ZrSnSe4, sheet, +1.5% biaxial strain in its plane by DFT-HSE06 → E_vac − E_VBM 6.43 eV